Simulation summary

Within ωB97M-V/C-PCM//B3LYP-D4, the aqueous cleavage of the Si-O bond of Si(C2H5)(OH)2-OSiH3 (a cluster model of a low-k film or a silane's monolayer) by acid hydrolysis with H3O⁺ (3 further explicit waters, etchant at 1 mol/L, associative path) (remark: this method missed its lab check; probably too high, as the hydronium must stay beside the bond) is found to have a Gibbs energy of the reactant complex relative to the separated reactants (25 °C) of 34.4 kJ/mol, a Gibbs energy of the first transition state relative to the separated reactants (Si-O forms and 2 H transfers, 25 °C) of 91.5 kJ/mol, a Gibbs energy of the intermediate relative to the separated reactants (adduct, 25 °C) of 89.4 kJ/mol, a Gibbs energy of the second transition state relative to the separated reactants (Si-O breaks and H transfer, 25 °C) of 91.4 kJ/mol and a Gibbs energy of the product complex relative to the separated reactants (25 °C) of 55.5 kJ/mol. the aqueous cleavage of the Ge-H bond of GeH(SiH3)F-H (a cluster model of SiGe) by HF2⁻ (3 further explicit waters, etchant at 1 mol/L, associative path) was studied in PBE0-D3(BJ)/SMD//B3LYP-D4 (remark: this method missed its lab check), where its Gibbs energy of the reactant complex relative to the separated reactants (25 °C) equals 20.0 kJ/mol, its Gibbs energy of the intermediate relative to the separated reactants (adduct, 25 °C) equals 19.2 kJ/mol, its Gibbs energy of the second transition state relative to the separated reactants (Ge-H breaks and H transfer, 25 °C) equals 115.4 kJ/mol and its Gibbs energy of the product complex relative to the separated reactants (25 °C) equals 8.0 kJ/mol. Si-C bond breaking in the Si(OH)3-CH2SiH3 model cluster for SiC or SiCO (etch species: HF2⁻, solvent: water) (3 further explicit waters, etchant at 1 mol/L, associative path) was studied in PBE0-D3(BJ)/SMD//B3LYP-D4 (remark: this method missed its lab check), where its Gibbs energy of the reactant complex relative to the separated reactants (25 °C) equals 12.0 kJ/mol, its Gibbs energy of the first transition state relative to the separated reactants (Si-F forms, 25 °C) equals 66.4 kJ/mol, its Gibbs energy of the intermediate relative to the separated reactants (adduct, 25 °C) equals 41.3 kJ/mol, its Gibbs energy of the second transition state relative to the separated reactants (Si-C breaks and 3 H transfers, 25 °C) equals 139.9 kJ/mol and its Gibbs energy of the product complex relative to the separated reactants (25 °C) equals -78.4 kJ/mol. Within ωB97M-V/C-PCM//B3LYP-D4, the aqueous cleavage of the Si-O bond of SiF3-OSi(NH2)3 (a cluster model of silicon oxynitride) by HF (3 further explicit waters, etchant at 1 mol/L, associative path) (remark: this method missed its lab check) is found to have a Gibbs energy of the reactant complex relative to the separated reactants (25 °C) of 15.7 kJ/mol, a Gibbs energy of the first intermediate relative to the separated reactants (adduct, 25 °C) of -5.0 kJ/mol, a Gibbs energy of the second transition state relative to the separated reactants (2 H transfers, 25 °C) of 9.0 kJ/mol, a Gibbs energy of the second intermediate relative to the separated reactants (adduct, 25 °C) of -17.1 kJ/mol, a Gibbs energy of the third transition state relative to the separated reactants (Si-F forms and H transfer, 25 °C) of 16.7 kJ/mol and a Gibbs energy of the third intermediate relative to the separated reactants (adduct, 25 °C) of -13.1 kJ/mol. the aqueous cleavage of the Si-Ge bond of Si(GeH3)(OH)2-GeH3 (a cluster model of SiGe) by HF with acetic acid (3 further explicit waters, etchant at 1 mol/L, its parts already together, associative path) was studied in r²SCAN-D4/SMD//B3LYP-D4 (remark: this method missed its lab check), where its Gibbs energy of the reactant complex relative to the separated reactants (25 °C) equals 10.4 kJ/mol, its Gibbs energy of the first transition state relative to the separated reactants (Si-F forms and H transfer, 25 °C) equals 41.6 kJ/mol, its Gibbs energy of the first intermediate relative to the separated reactants (adduct, 25 °C) equals 35.3 kJ/mol, its Gibbs energy of the second transition state relative to the separated reactants (Si-Ge breaks, 25 °C) equals 48.2 kJ/mol, its Gibbs energy of the second intermediate relative to the separated reactants (with the bond broken and a new group on the center, 25 °C) equals 30.5 kJ/mol and its Gibbs energy of the third transition state relative to the separated reactants (2 H transfers, 25 °C) equals 26.6 kJ/mol. Within ωB97M-V/C-PCM//B3LYP-D4, Si-H scission by F⁻(aq) (SiGe model cluster: Si(GeH3)(OH)2-H) (3 further explicit waters, etchant at 1 mol/L, associative path) (remark: this method missed its lab check) is found to have a Gibbs energy of the reactant complex relative to the separated reactants (25 °C) of 11.3 kJ/mol, a Gibbs energy of the first transition state relative to the separated reactants (Si-F forms, 25 °C) of 29.4 kJ/mol, a Gibbs energy of the first intermediate relative to the separated reactants (adduct, 25 °C) of 14.8 kJ/mol, a Gibbs energy of the second transition state relative to the separated reactants (Si-H breaks, 25 °C) of 58.5 kJ/mol, a Gibbs energy of the second intermediate relative to the separated reactants (with the bond broken and a new group on the center, 25 °C) of 48.2 kJ/mol and a Gibbs energy of the third transition state relative to the separated reactants (H transfer, 25 °C) of 57.4 kJ/mol. Within ωB97M-V/C-PCM//B3LYP-D4, the aqueous oxidation of the Ge-Ge bond of GeH2(GeH3)-GeH3 (a cluster model of germanium) by HO2⁻ (3 further explicit waters, etchant at 1 mol/L, one-step oxidation) (remark: this method missed its lab check) is found to have a Gibbs energy of the reactant complex relative to the separated reactants (25 °C) of 28.5 kJ/mol and a Gibbs energy of the product complex relative to the separated reactants (25 °C) of -318.1 kJ/mol. aqueous Ge-O scission with F⁻ as the etching species (Ge(OH)3-OGe(OH)3 cluster for GeO2) (3 further explicit waters, etchant at 1 mol/L, associative path) was studied in r²SCAN-D4/SMD//B3LYP-D4 (remark: this method missed its lab check), where its Gibbs energy of the reactant complex relative to the separated reactants (25 °C) equals -12.2 kJ/mol, its Gibbs energy of the first transition state relative to the separated reactants (Ge-F forms, 25 °C) equals 4.2 kJ/mol, its Gibbs energy of the intermediate relative to the separated reactants (adduct, 25 °C) equals -18.7 kJ/mol, its Gibbs energy of the second transition state relative to the separated reactants (Ge-O breaks, 25 °C) equals 34.4 kJ/mol and its Gibbs energy of the product complex relative to the separated reactants (25 °C) equals -11.4 kJ/mol. Within PBE0-D3(BJ)/SMD//B3LYP-D4, the Ga-As hydrolysis step in acidic wet etching of GaAs (modeled by the Ga(OH)2(H2O)-AsH2 cluster) with aqueous H3O⁺ (2 further explicit waters, etchant at 1 mol/L, hydrolysis) (remark: this method missed its lab check; includes the metal's uptake of water; the metal may hold too few waters) is found to have a Gibbs energy of the reactant complex relative to the separated reactants (25 °C) of -29.2 kJ/mol, a Gibbs energy of the first transition state relative to the separated reactants (3 H transfers, 25 °C) of 33.1 kJ/mol, a Gibbs energy of the intermediate relative to the separated reactants (with the bond whole and no new group other than water on the metal, 25 °C) of 3.0 kJ/mol and a Gibbs energy of the product complex relative to the separated reactants (25 °C) of 2.3 kJ/mol. Within ωB97M-V/C-PCM//B3LYP-D4, the aqueous oxidation of the Ga-P bond of GaCl2(H2O)-PH2 (a cluster model of GaP) by Br2 (3 further explicit waters, etchant at 1 mol/L, multistep oxidation) (remark: this method missed its lab check; includes the metal's uptake of water; the metal may hold too few waters) is found to have a Gibbs energy of the reactant complex relative to the separated reactants (25 °C) of -3.6 kJ/mol, a Gibbs energy of the first transition state relative to the separated reactants (P-Br forms and Br-Br breaks, 25 °C) of 29.0 kJ/mol, a Gibbs energy of the intermediate relative to the separated reactants (with the bond whole and no new group other than water on the metal after the oxidant has split, 25 °C) of -149.8 kJ/mol and a Gibbs energy of the product complex relative to the separated reactants (25 °C) of -242.6 kJ/mol. F⁻-assisted hydrolysis of the Si–O bond in Si(OH)3-OSiH3 (SiO2 cluster model) in aqueous solution (3 further explicit waters, etchant at 1 mol/L, associative path) was studied in DLPNO-CCSD(T)/CBS//B3LYP-D4 plus ωB97M-V/SMD solvation (remark: this method missed its lab check), where its Gibbs energy of the reactant complex relative to the separated reactants (25 °C) equals 12.7 kJ/mol, its Gibbs energy of the first transition state relative to the separated reactants (Si-O forms and H transfer, 25 °C) equals 75.8 kJ/mol, its Gibbs energy of the intermediate relative to the separated reactants (adduct, 25 °C) equals 55.6 kJ/mol, its Gibbs energy of the second transition state relative to the separated reactants (Si-O breaks and H transfer, 25 °C) equals 76.2 kJ/mol and its Gibbs energy of the product complex relative to the separated reactants (25 °C) equals 23.8 kJ/mol. joint attack of aqueous HF and H3O⁺ on cluster-modeled low-k organosilicate (Si(OH)3-CH3) with Si-C bond rupture (3 further explicit waters, etchant at 1 mol/L, its parts already together, associative path) was studied in PBE0-D3(BJ)/SMD//B3LYP-D4 (remark: this method missed its lab check), where its Gibbs energy of the reactant complex relative to the separated reactants (25 °C) equals 15.7 kJ/mol, its Gibbs energy of the first transition state relative to the separated reactants (Si-F forms and 3 H transfers, 25 °C) equals 67.3 kJ/mol, its Gibbs energy of the intermediate relative to the separated reactants (adduct, 25 °C) equals 24.1 kJ/mol, its Gibbs energy of the second transition state relative to the separated reactants (Si-C breaks and 2 H transfers, 25 °C) equals 154.7 kJ/mol and its Gibbs energy of the product complex relative to the separated reactants (25 °C) equals -79.3 kJ/mol. aqueous Si–Si hydrolysis of the silicon model cluster SiH2(OH)–SiF3 (3 further explicit waters, in pure water, associative path) was studied in LC-ωPBE-D3(BJ)/SMD//B3LYP-D4 (remark: this method missed its lab check), where its Gibbs energy of the reactant complex relative to the separated reactants (25 °C) equals 15.4 kJ/mol, its Gibbs energy of the first intermediate relative to the separated reactants (adduct, 25 °C) equals 32.7 kJ/mol, its Gibbs energy of the second intermediate relative to the separated reactants (adduct, 25 °C) equals 55.9 kJ/mol, its Gibbs energy of the third intermediate relative to the separated reactants (with the bond broken and a new group on the center, 25 °C) equals 53.2 kJ/mol and its Gibbs energy of the product complex relative to the separated reactants (25 °C) equals -83.3 kJ/mol. the aqueous cleavage of the Si-C bond of SiF-CH2 at a corner of the cage Si4(CH2)6, whose other corners bear H (a cluster model of SiC) by HF (3 further explicit waters, etchant at 1 mol/L, associative path) was studied in PBE0-D3(BJ)/SMD//B3LYP-D4 (remark: this method missed its lab check), where its Gibbs energy of the reactant complex relative to the separated reactants (25 °C) equals 27.4 kJ/mol, its Gibbs energy of the intermediate relative to the separated reactants (adduct, 25 °C) equals 132.6 kJ/mol, its Gibbs energy of the second transition state relative to the separated reactants (Si-C breaks and 2 H transfers, 25 °C) equals 174.4 kJ/mol and its Gibbs energy of the product complex relative to the separated reactants (25 °C) equals -49.5 kJ/mol. the aqueous cleavage of the Si-O bond of Si(OSi(OH)3)(OH)2-OSi(OH)3 (a cluster model of SiO2) by OH⁻ (3 further explicit waters, etchant at 1 mol/L, associative path) was studied in ωB97M-V/SMD//B3LYP-D4 (remark: this method missed its lab check), where its Gibbs energy of the reactant complex relative to the separated reactants (25 °C) equals -41.6 kJ/mol, its Gibbs energy of the first transition state relative to the separated reactants (Si-O forms and H transfer, 25 °C) equals 7.8 kJ/mol, its Gibbs energy of the intermediate relative to the separated reactants (adduct, 25 °C) equals -10.3 kJ/mol, its Gibbs energy of the second transition state relative to the separated reactants (Si-O breaks, 25 °C) equals 9.3 kJ/mol and its Gibbs energy of the product complex relative to the separated reactants (25 °C) equals -25.9 kJ/mol. the aqueous cleavage of the Si-N bond of Si(CH3)(OH)2-NHSiH3 (a cluster model of SiCN) by water (3 further explicit waters, in pure water, associative path) was studied in ωB97M-V/C-PCM//B3LYP-D4 (remark: this method missed its lab check), where its Gibbs energy of the reactant complex relative to the separated reactants (25 °C) equals 19.4 kJ/mol, its Gibbs energy of the intermediate relative to the separated reactants (adduct, 25 °C) equals 101.0 kJ/mol and its Gibbs energy of the product complex relative to the separated reactants (25 °C) equals -19.2 kJ/mol. Within PBE0-D3(BJ)/SMD//B3LYP-D4, the cleavage of the Si–Si bond in the Si cluster model Si(OH)3-SiH3 by aqueous F⁻ (no further explicit waters, etchant at 1 mol/L, associative path) (remark: this method missed its lab check; with so few waters the separated reactants lie too high, so the etchant seems too reactive) is found to have a Gibbs energy of the reactant complex relative to the separated reactants (25 °C) of -47.1 kJ/mol, a Gibbs energy of the first transition state relative to the separated reactants (Si-F forms, 25 °C) of -19.7 kJ/mol, a Gibbs energy of the first intermediate relative to the separated reactants (adduct, 25 °C) of -44.9 kJ/mol, a Gibbs energy of the second transition state relative to the separated reactants (Si-Si breaks, 25 °C) of -37.6 kJ/mol, a Gibbs energy of the second intermediate relative to the separated reactants (with the bond broken and a new group on the center, 25 °C) of -51.1 kJ/mol and a Gibbs energy of the third transition state relative to the separated reactants (H transfer, 25 °C) of -52.2 kJ/mol. Within ωB97M-V/SMD//B3LYP-D4, the aqueous cleavage of the Si-O bond of SiF3-OAs(OH)2 (a cluster model of arsenic-doped oxide) by OH⁻ (3 further explicit waters, etchant at 1 mol/L, associative path) (remark: this method missed its lab check) is found to have a Gibbs energy of the reactant complex relative to the separated reactants (25 °C) of -15.4 kJ/mol, a Gibbs energy of the first transition state relative to the separated reactants (Si-O forms and H transfer, 25 °C) of -0.5 kJ/mol, a Gibbs energy of the first intermediate relative to the separated reactants (adduct, 25 °C) of -75.1 kJ/mol, a Gibbs energy of the second transition state relative to the separated reactants (Si-O forms, 25 °C) of -37.1 kJ/mol, a Gibbs energy of the second intermediate relative to the separated reactants (adduct, 25 °C) of -43.4 kJ/mol and a Gibbs energy of the third transition state relative to the separated reactants (3 H transfers, 25 °C) of -9.7 kJ/mol. Within r²SCAN-D4/SMD//B3LYP-D4, the aqueous Si(OSiH3)2(OH)-OSiH3 + H2SO4 reaction (Si–O cleavage, SiO2 cluster model) (3 further explicit waters, etchant at 1 mol/L, its parts already together, associative path) (remark: this method missed its lab check) is found to have a Gibbs energy of the reactant complex relative to the separated reactants (25 °C) of 22.3 kJ/mol, a Gibbs energy of the first transition state relative to the separated reactants (Si-O forms and H transfer, 25 °C) of 64.7 kJ/mol, a Gibbs energy of the intermediate relative to the separated reactants (adduct, 25 °C) of 70.1 kJ/mol and a Gibbs energy of the product complex relative to the separated reactants (25 °C) of 39.0 kJ/mol. Within PBE0-D3(BJ)/SMD//B3LYP-D4, the reaction Hf(OH)3-OHf(OH)3 + CH3COOH (aq, Hf-O cleavage, HfO2 cluster model) (3 further explicit waters, etchant at 1 mol/L, a path on which the metal first binds the new group) (remark: this method missed its lab check; includes the metal's uptake of water; the metal may hold too few waters; forms with a further bridge, which can be much lower, were left out) is found to have a Gibbs energy of the reactant complex relative to the separated reactants (25 °C) of -68.5 kJ/mol, a Gibbs energy of the first transition state relative to the separated reactants (Hf-O forms, 25 °C) of -51.2 kJ/mol, a Gibbs energy of the first intermediate relative to the separated reactants (with the bond whole and a new group other than water on the metal, 25 °C) of -111.1 kJ/mol, a Gibbs energy of the second intermediate relative to the separated reactants (with the bond whole and a new group other than water on the metal, 25 °C) of -73.1 kJ/mol, a Gibbs energy of the third transition state relative to the separated reactants (Hf-O breaks, 25 °C) of -63.5 kJ/mol and a Gibbs energy of the product complex relative to the separated reactants (25 °C) of -72.9 kJ/mol. Within r²SCAN-D4/SMD//B3LYP-D4, the aqueous oxidation of the Si-Si bond of SiH2(OH)-Si(SiH3)(GeH3)2 (a cluster model of SiGe) by peracetic acid (3 further explicit waters, etchant at 1 mol/L, multistep oxidation) (remark: this method missed its lab check) is found to have a Gibbs energy of the reactant complex relative to the separated reactants (25 °C) of 21.1 kJ/mol, a Gibbs energy of the first transition state relative to the separated reactants (Si-O forms and H transfer, 25 °C) of 73.4 kJ/mol, a Gibbs energy of the intermediate relative to the separated reactants (adduct, 25 °C) of 52.1 kJ/mol, a Gibbs energy of the second transition state relative to the separated reactants (Si-O forms, Si-Si breaks and O-O breaks, 25 °C) of 41.8 kJ/mol and a Gibbs energy of the product complex relative to the separated reactants (25 °C) of -475.1 kJ/mol. Within ωB97M-V/C-PCM//B3LYP-D4, the aqueous SiF3-OSi(OH)F2 + H3PO4 reaction (Si–O cleavage, SiO2 cluster model) (3 further explicit waters, etchant at 1 mol/L, associative path) (remark: this method missed its lab check) is found to have a Gibbs energy of the reactant complex relative to the separated reactants (25 °C) of 4.5 kJ/mol, a Gibbs energy of the first intermediate relative to the separated reactants (adduct, 25 °C) of -7.5 kJ/mol, a Gibbs energy of the second transition state relative to the separated reactants (Si-O forms, 25 °C) of 11.6 kJ/mol, a Gibbs energy of the second intermediate relative to the separated reactants (adduct, 25 °C) of 20.9 kJ/mol, a Gibbs energy of the third transition state relative to the separated reactants (Si-O breaks and H transfer, 25 °C) of 44.0 kJ/mol and a Gibbs energy of the product complex relative to the separated reactants (25 °C) of 33.8 kJ/mol. Within LC-ωPBE-D3(BJ)/SMD//B3LYP-D4, hydrolysis of the Si–N bond in the silicon nitride cluster model Si(NH2)2F-NHSiH3 by water in aqueous solution (2 further explicit waters, in pure water, associative path) (remark: this method missed its lab check) is found to have a Gibbs energy of the reactant complex relative to the separated reactants (25 °C) of 19.3 kJ/mol, a Gibbs energy of the first transition state relative to the separated reactants (Si-O forms, 25 °C) of 43.9 kJ/mol, a Gibbs energy of the first intermediate relative to the separated reactants (adduct, 25 °C) of 40.9 kJ/mol, a Gibbs energy of the second transition state relative to the separated reactants (3 H transfers, 25 °C) of 62.3 kJ/mol, a Gibbs energy of the second intermediate relative to the separated reactants (adduct, 25 °C) of -28.6 kJ/mol and a Gibbs energy of the third intermediate relative to the separated reactants (adduct, 25 °C) of 29.1 kJ/mol. H3PO4-assisted hydrolysis of the Si–N bond in the silicon oxynitride cluster model Si(OSiH3)2(OH)-NHSiH3 in aqueous solution (3 further explicit waters, etchant at 1 mol/L, associative path) was studied in ωB97M-V/C-PCM//B3LYP-D4 (remark: this method missed its lab check), where its Gibbs energy of the reactant complex relative to the separated reactants (25 °C) equals 46.6 kJ/mol, its Gibbs energy of the first transition state relative to the separated reactants (Si-O forms, 25 °C) equals 63.2 kJ/mol, its Gibbs energy of the first intermediate relative to the separated reactants (adduct, 25 °C) equals 41.5 kJ/mol, its Gibbs energy of the second intermediate relative to the separated reactants (adduct, 25 °C) equals 41.9 kJ/mol and its Gibbs energy of the product complex relative to the separated reactants (25 °C) equals -21.8 kJ/mol. aqueous Si–Si hydrolysis of the silicon model cluster Si(OH)3–SiH3 (6 further explicit waters, in pure water, associative path) was studied in LC-ωPBE-D3(BJ)/SMD//B3LYP-D4 (remark: this method missed its lab check), where its Gibbs energy of the reactant complex relative to the separated reactants (25 °C) equals 10.8 kJ/mol, its Gibbs energy of the intermediate relative to the separated reactants (adduct, 25 °C) equals 78.8 kJ/mol, its Gibbs energy of the second transition state relative to the separated reactants (Si-Si breaks and H transfer, 25 °C) equals 100.8 kJ/mol and its Gibbs energy of the product complex relative to the separated reactants (25 °C) equals -92.8 kJ/mol. Within PBE0-D3(BJ)/SMD//B3LYP-D4, the aqueous-phase scission of the Si-C linkage by F⁻ in the Si(OH)F2-CH3 cluster representing a low-κ organosilicate dielectric (3 further explicit waters, etchant at 1 mol/L, associative path) (remark: this method missed its lab check) is found to have a Gibbs energy of the reactant complex relative to the separated reactants (25 °C) of 18.3 kJ/mol, a Gibbs energy of the first transition state relative to the separated reactants (Si-F forms, 25 °C) of 30.8 kJ/mol, a Gibbs energy of the intermediate relative to the separated reactants (adduct, 25 °C) of 19.7 kJ/mol, a Gibbs energy of the second transition state relative to the separated reactants (Si-O forms, Si-C breaks and H transfer, 25 °C) of 153.3 kJ/mol and a Gibbs energy of the product complex relative to the separated reactants (25 °C) of -77.4 kJ/mol. Si–O bond cleavage in Si(OSiH3)2(OH)-OSiH3 (SiO2 cluster model) by HF2⁻ and NH4⁺ in aqueous solution (3 further explicit waters, etchant at 1 mol/L, its parts already together, associative path) was studied in r²SCAN-D4/SMD//B3LYP-D4 (remark: this method missed its lab check), where its Gibbs energy of the reactant complex relative to the separated reactants (25 °C) equals 15.3 kJ/mol, its Gibbs energy of the first transition state relative to the separated reactants (Si-F forms, 25 °C) equals 49.9 kJ/mol, its Gibbs energy of the first intermediate relative to the separated reactants (adduct, 25 °C) equals 32.0 kJ/mol, its Gibbs energy of the second transition state relative to the separated reactants (H transfer, 25 °C) equals 33.5 kJ/mol, its Gibbs energy of the second intermediate relative to the separated reactants (adduct, 25 °C) equals 34.8 kJ/mol and its Gibbs energy of the third transition state relative to the separated reactants (Si-O breaks, 25 °C) equals 46.5 kJ/mol. Si–O bond cleavage in Si(OH)3-OZr(OH)3 (zirconium silicate cluster model) by HF2⁻ in aqueous solution (3 further explicit waters, etchant at 1 mol/L, associative path) was studied in PBE0-D3(BJ)/SMD//B3LYP-D4 (remark: this method missed its lab check; includes the metal's uptake of water; the metal may hold too few waters; forms with a further bridge, which can be much lower, were left out), where its Gibbs energy of the reactant complex relative to the separated reactants (25 °C) equals -35.7 kJ/mol, its Gibbs energy of the first transition state relative to the separated reactants (Si-F forms, 25 °C) equals 4.5 kJ/mol, its Gibbs energy of the first intermediate relative to the separated reactants (adduct, 25 °C) equals -3.2 kJ/mol, its Gibbs energy of the second transition state relative to the separated reactants (H transfer, 25 °C) equals 17.4 kJ/mol, its Gibbs energy of the second intermediate relative to the separated reactants (adduct, 25 °C) equals -1.4 kJ/mol and its Gibbs energy of the third transition state relative to the separated reactants (Si-O breaks, 25 °C) equals -0.9 kJ/mol. the aqueous cleavage of the Sn-O bond of Sn(CH3)(OH)2-OSn(OH)2CH3 (a cluster model of a tin-oxo resist) by H2O2 (keeping its O-O bond) (3 further explicit waters, etchant at 1 mol/L, a path on which the metal first binds the new group) was studied in r²SCAN-D4/SMD//B3LYP-D4 (remark: this method missed its lab check; includes the metal's uptake of water; the metal may hold too few waters; forms with a further bridge, which can be much lower, were left out), where its Gibbs energy of the reactant complex relative to the separated reactants (25 °C) equals -16.2 kJ/mol, its Gibbs energy of the first transition state relative to the separated reactants (Sn-O forms and 2 H transfers, 25 °C) equals -19.6 kJ/mol, its Gibbs energy of the first intermediate relative to the separated reactants (with the bond whole and a new group other than water on the metal, 25 °C) equals -23.3 kJ/mol, its Gibbs energy of the second transition state relative to the separated reactants (2 H transfers, 25 °C) equals -8.3 kJ/mol, its Gibbs energy of the second intermediate relative to the separated reactants (with the bond whole and a new group other than water on the metal, 25 °C) equals -18.2 kJ/mol and its Gibbs energy of the third transition state relative to the separated reactants (Sn-O breaks, 25 °C) equals 4.0 kJ/mol. Within DLPNO-CCSD(T)/CBS//B3LYP-D4 plus ωB97M-V/SMD solvation, aqueous-phase Si–H scission of SiH3-H by HF (3 further explicit waters, etchant at 1 mol/L, associative path) (remark: this method missed its lab check) is found to have a Gibbs energy of the reactant complex relative to the separated reactants (25 °C) of 26.3 kJ/mol, a Gibbs energy of the intermediate relative to the separated reactants (adduct, 25 °C) of 97.0 kJ/mol and a Gibbs energy of the product complex relative to the separated reactants (25 °C) of -46.9 kJ/mol. Within ωB97M-V/SMD//B3LYP-D4, the cleavage of the Si–O bond in Si(OH)3-OH by aqueous HF2⁻ (1 further explicit water, etchant at 1 mol/L, associative path) (remark: this method missed its lab check; with so few waters the separated reactants lie too high, so the etchant seems too reactive) is found to have a Gibbs energy of the reactant complex relative to the separated reactants (25 °C) of 6.0 kJ/mol, a Gibbs energy of the first transition state relative to the separated reactants (Si-F forms, 25 °C) of 35.8 kJ/mol, a Gibbs energy of the intermediate relative to the separated reactants (adduct, 25 °C) of 21.5 kJ/mol, a Gibbs energy of the second transition state relative to the separated reactants (Si-O breaks and H transfer, 25 °C) of 26.5 kJ/mol and a Gibbs energy of the product complex relative to the separated reactants (25 °C) of -2.1 kJ/mol. Within ωB97M-V/C-PCM//B3LYP-D4, the reaction Ge(OH)3-OGe(OH)3 + CH3COOH (aq, Ge-O cleavage, GeO2 cluster model) (3 further explicit waters, etchant at 1 mol/L, associative path) (remark: this method missed its lab check) is found to have a Gibbs energy of the reactant complex relative to the separated reactants (25 °C) of 16.5 kJ/mol, a Gibbs energy of the first transition state relative to the separated reactants (Ge-O forms, 25 °C) of 59.1 kJ/mol, a Gibbs energy of the first intermediate relative to the separated reactants (adduct, 25 °C) of 33.6 kJ/mol, a Gibbs energy of the second transition state relative to the separated reactants (H transfer, 25 °C) of 34.1 kJ/mol, a Gibbs energy of the second intermediate relative to the separated reactants (adduct, 25 °C) of 28.9 kJ/mol and a Gibbs energy of the third transition state relative to the separated reactants (Ge-O breaks, 25 °C) of 38.7 kJ/mol.